Computed values

crystal; symmetry; case; theory; remark; result
monoclinic hafnium oxide; -; vacancy–H complex (V_Hf–Hᵢ), charge -1, at a 3-fold site of O, C1 symmetry, local vibrational mode: the highest of 3, mainly a stretch of O-H; HSE06 at r²SCAN's lattice; "the structure may be metastable in r2SCAN; the structure changed as it relaxed"; harmonic frequency ω 3702 cm^-1
H-terminated Ge(110) (apart from the reaction site); -; band of the antisymmetric deformation of SiH3 bonded to Ge (2 modes per cell) at the reacting site before the step SiH3* → SiH* + H2(g) (at two bonded surface atoms (Ge-SiH3 and Ge-H)), simulation cell of 1.4 nm²; r²SCAN+rVV10; -; "intensity-weighted ⟨ν̃_harm⟩ 934 cm^-1; ν̃_harm with H replaced by ²H 670 cm^-1"
IGZO (InGaZnO₄); P2/m; vacancy–H complex (V_O–Hᵢ), Ga and Zn ordered in rows, charge +1, Cs symmetry, local vibrational mode: the 3rd highest of 3; DFT (r2SCAN); -; "harmonic frequency ω 842 cm^-1; harmonic frequency calculated in the 84-atom host supercell with one k-point 864 cm^-1"
diamond cubic silicon; Fd-3m; N–O complex (Nᵢ–Oᵢ), charge +1, Cs symmetry, local vibrational mode: the 2nd highest of 6; DFT (r2SCAN); -; "harmonic frequency ω 817 cm^-1; harmonic frequency calculated in the 64-atom host supercell with one k-point 820 cm^-1; localised-mode wavenumber in the harmonic approximation for ¹⁵N rather than ¹⁴N on the defect's N site 798 cm^-1; harmonic frequency ω with the defect oxygen atom labeled as ¹⁸O instead of ¹⁶O 816 cm^-1; harmonic LVM frequency ω with one ³⁰Si instead of ²⁸Si at a distance of 1.72 Å from the defect N atom 812 cm^-1"
otherwise H-covered 3C-SiC(001)-2×1; -; "band of the bend of SiH bonded to two C and Si (the higher in wavenumber of 2 such; one mode per cell) at the reacting site after the step C2H2(g) → C2H2* (at the two atoms of one dimer (bare Si and bare Si)), simulation cell of 1.5 nm²"; DFT-PBEsol; "the product may have lower forms; less sure, as it couples to atoms that were held"; harmonic frequency ω 709 cm^-1
α-cristobalite SiO2(101) with 4.9 single silanols per nm²; -; "band of the Si-O stretch of O bonded to Hf and Si (mixed with the Hf-O stretch of O bonded to Hf and Si; one mode per cell) at the reacting site after the step Hf-O-H* + ZrCl4 → Hf-O-ZrCl3* + HCl (earlier: HfCl4 binds at O-H and loses Cl as HCl, then H2O replaces the grafted group's Cl with OH, releasing HCl (three times)), 1.6 nm² cell"; rev-vdW-DF2; "such values missed their lab check in r2SCAN+rVV10; the product may have lower forms"; harmonic frequency ω 998 cm^-1
gaseous CBr2; -; name: dibromomethylene; ωB97X-D3(BJ); -; "harmonic vibrational frequency of mode 1 of 3 (ascending order) 208 cm^-1; harmonic vibrational frequency of mode 2 of 3 (ascending order) 634 cm^-1; harmonic vibrational frequency of mode 3 of 3 (ascending order) 710 cm^-1"
dimerized 2×1 (100) surface of Si₀.₅Ge₀.₅ with one hydrogen atom chemisorbed on each dimer atom; -; gain peak (mostly the Ge-H stretch of GeH bonded to Ge and two Si) in the infrared difference spectrum (after less before, reacting groups only, field normal to the surface, 20 cm-1 line width) of the step Si-H* + HfCl4 → Si-HfCl3* + HCl, simulation cell of 1.2 nm²; r²SCAN+rVV10; "one random arrangement of the alloy; the product may have lower forms"; harmonic frequency ω 2088 cm^-1
β-Si3N4(0001) with 6.0 NH2 and 6.0 NH per nm²; -; "band of the Mo-N stretch of N bonded to Mo and Si (mixed with the Si-N stretch of N bonded to Mo and Si; one mode per cell) at the reacting site after the step N-MoCl4* + NH3 → N-MoCl3(NH2)* + HCl (earlier: MoCl5 binds at N-H and loses Cl as HCl; one surface proton had also moved), 1.5 nm² cell"; r²SCAN+rVV10; "such values missed their lab check in r2SCAN+rVV10; the product may have lower forms"; "harmonic frequency ω 1076 cm^-1; ν̃_harm with H replaced by ²H 1093 cm^-1"
alpha-gallium nitride; -; Li–Sn complex (Li_Ga–Sn_Ga), charge 0, C1 symmetry, local vibrational mode: the highest of 5, mostly of atoms other than the defect's Li, in a phonon gap; PBEsol at r²SCAN's lattice; its lab check passed, but had no case like this; harmonic frequency ω 478 cm^-1
AlN(0001) with Al on-top site coverages θ(NH₂) = 0.75 and θ(NH₃) = 0.25; -; "band of the wag of NH2 bonded to Al (mixed with the rock of NH2 bonded to Al; motion of the slab's own bonds; the highest in wavenumber of 3 such; one mode per cell), simulation cell of 1.0 nm²"; rev-vdW-DF2; the slab has an unscreened polarization field; harmonic frequency ω 746 cm^-1
clean Si0.25Ge0.75(001)-2×1; -; band of the bend of SiH bonded to two Ge and Si (2 modes per cell) at the reacting site after the step SiH4(g) → SiH3* + H* (at the two atoms of one dimer (bare Si and bare Si)), simulation cell of 2.5 nm²; r²SCAN+rVV10; the product may have lower forms; "intensity-weighted ⟨ν̃_harm⟩ 611 cm^-1; ν̃_harm with H replaced by ²H 462 cm^-1"
Co(0001) (clean); -; band of the symmetric C-H stretch of CH3 bonded to C (one mode per cell) at the reacting site after the step EtSH → SEt* + H* (EtSH dissociates at a bond to H), simulation cell of 0.8 nm²; DFT-PBEsol; "such values missed their lab check in r2SCAN+rVV10; the product may have lower forms"; harmonic frequency ω 2943 cm^-1
HZO (HfZrO₄); Pc; vacancy–H complex (V_O–Hᵢ), polar orthorhombic phase, Hf and Zr in alternate (001) planes, charge -2, at a 3-fold site of O, C1 symmetry, local vibrational mode: the highest of 2; PBEsol at r²SCAN's lattice; -; harmonic frequency ω 1506 cm^-1
gaseous Rh(O)H; -; name: hydridooxorhodium; ωB97X-D3(BJ); -; "harmonic vibrational frequency of mode 1 of 3 (ascending order) 515 cm^-1; harmonic vibrational frequency of mode 2 of 3 (ascending order) 944 cm^-1; harmonic vibrational frequency of mode 3 of 3 (ascending order) 2073 cm^-1"
zinc-blende GaAs; F-43m; As on Ga's site next to C on As's site, charge -1, C3v symmetry, local vibrational mode: the highest of 2, 2-fold degenerate; PBEsol at r²SCAN's lattice; the cell may be too small; harmonic frequency calculated in the 64-atom host supercell with one k-point 524 cm^-1